Computed values

According to DFT-PBEsol, HfZrB4 in P6/mmm has a room-temperature resistivity of 4.9 μΩ-cm.
According to DFT (r2SCAN), TaNb2CN2 in Cm has a room-temperature resistivity of 26.2 μΩ-cm.
At the DFT-PBEsol level, TaGeSi in No. 123 shows a room-temperature resistivity of 10.8 μΩ-cm. In the lab, TaGeSi (P6222) shows a resistivity of 60 μΩ cm (298 K).
According to DFT-PBEsol, MgHf2C in No. 194 has a room-temperature resistivity of 25.8 μΩ-cm.
At the DFT (r2SCAN) level, ZnMoPt6 in P4/mmm shows a room-temperature resistivity of 31.2 μΩ-cm.
At the DFT-PBEsol level, ScRhPtIn in No. 119 shows a room-temperature resistivity of 8.3 μΩ-cm.
According to DFT-PBEsol, VMoN in No. 157 (cell parameters taken from TiMoN) has a room-temperature resistivity of 71.2 μΩ-cm.
According to DFT (r2SCAN), TaTi4Al5 in P4/mmm has a room-temperature resistivity of 19.2 μΩ-cm.
At the DFT-PBEsol level, LaYNi4In2 in No. 187 shows a room-temperature resistivity of 23.0 μΩ-cm.
According to DFT-PBEsol, Sc2ZnSb in No. 38 (cell parameters taken from Y2ZnSb) has a room-temperature resistivity of 58.8 μΩ-cm.
According to DFT (r2SCAN), CuAl2 in Cmcm has a room-temperature resistivity of 5.4 μΩ-cm. Experiment gives CuAl2 (body-centered tetragonal, I4/mcm) a resistivity of 8 μΩ cm.
According to DFT-PBEsol, CuInSn in P4/nmm has a room-temperature resistivity of 9.5 μΩ-cm.
At the DFT (r2SCAN) level, RuRhGaGe in No. 216 (cell parameters taken from RuCoGaGe) shows a room-temperature resistivity of 12.7 μΩ-cm.
According to DFT (r2SCAN), LaIr2B2 in No. 70 has a room-temperature resistivity of 48.1 μΩ-cm.
At the DFT (r2SCAN) level, TiRhPt in No. 194 shows a room-temperature resistivity of 44.5 μΩ-cm.
According to DFT-PBEsol, TiWCu in No. 129 ((110)-plane biaxial strain: +3.6%, cell clamped out of plane) has a room-temperature resistivity of 17.5 μΩ-cm.
At the DFT (r2SCAN) level, MgAg5 in No. 189 shows a room-temperature resistivity of 3.3 μΩ-cm.
At the DFT (r2SCAN) level, ZrCu3S4 in No. 215 (cell parameters taken from TiCu3S4) shows a room-temperature resistivity of 103.1 μΩ-cm.
According to DFT (r2SCAN), CaLaIr in No. 107 (cell parameters taken from CaLaNi) has a room-temperature resistivity of 30.4 μΩ-cm.
According to DFT-PBEsol, Ru4RhAl in P-6m2 has a room-temperature resistivity of 23.2 μΩ-cm.
According to DFT (r2SCAN), TaNb2Pt3 in No. 123 has a room-temperature resistivity of 10.9 μΩ-cm.
At the DFT-PBEsol level, Mg2TiAl in P4/mmm (on the lattice of Mg2TiSn) shows a room-temperature resistivity of 18.9 μΩ-cm.
According to DFT-PBEsol, Hf2NbC3 in No. 164 has a room-temperature resistivity of 22.4 μΩ-cm.
At the DFT (r2SCAN) level, Co4HfTaSi4 in Cmmm shows a room-temperature resistivity of 13.9 μΩ-cm.